First-principles data

LiInTe<sub>2</sub> in P-4m2, #115 by rev-vdW-DF2 → heat of formation -0.59 eV per atom
BaSrZr2O6 in Pmm2 by DFT (PBE) → heat of formation -3.28 eV per atom
Si<sub>3</sub>GeSn<sub>2</sub> in P3m1, #156 by rev-vdW-DF2 → heat of formation 0.12 eV per atom
TaW<sub>5</sub>Mo<sub>2</sub> in Pm, #6 by MACE-MPA-0 (machine-learned potential) → heat of formation -0.05 eV per atom
WSnTe<sub>4</sub> in P3m1, #156 by r2SCAN+rVV10+SOC (remark: doubtful: it includes the strain energy of another functional's geometry) → heat of formation 0.12 eV per atom
Ba<sub>2</sub>SbTaO<sub>6</sub> in Fm-3m, #225 by DFT-LDA → heat of formation -2.90 eV per atom
HgZn<sub>5</sub>Se<sub>2</sub>Te<sub>4</sub> in P3m1, #156 by DFT (PBEsol) → heat of formation -0.40 eV per atom
ReSSe in P-6m2, #187 by PET-OMat-S (machine-learned potential) (remark: doubtful: it includes the strain energy of another functional's geometry) → heat of formation -0.16 eV per atom
In<sub>2</sub>GeO<sub>2</sub> in C2/c, #15 by DFT (PBE) → heat of formation -0.67 eV per atom
ordered PtS<sub>0.5</sub>Se<sub>1.5</sub> in P3m1, #156 by DFT-LDA → heat of formation -0.45 eV per atom
Al<sub>2</sub>SbI in P-6m2, #187 by PET-OMAD-S (machine-learned potential) (remark: doubtful: it includes the strain energy of another functional's geometry) → heat of formation 0.19 eV per atom
HfGeSiS<sub>6</sub> in P2, #3 by r2SCAN meta-GGA (remark: doubtful: it includes the strain energy of another functional's geometry) → heat of formation -0.64 eV per atom
Al<sub>5</sub>BN<sub>6</sub> in P3m1, #156 by DFT-LDA → heat of formation -1.49 eV per atom
Ni<sub>3</sub>PSn<sub>2</sub>Cl in R3m, #160 by DFT (PBE) → heat of formation -0.28 eV per atom
ZnSn2CuO4 in P4mm by SevenNet-l3i5 (machine-learned potential) → heat of formation -1.08 eV per atom
Sr<sub>2</sub>NbSnO<sub>6</sub> in P4/mmm, #123 by DFT (PBE) → heat of formation -2.55 eV per atom